According to r²SCAN, rhombohedral magnesium oxide (Mg$_{5}$O$_{3}$) (R$\bar{3}$m) has a calculated band gap of 0.00 eV.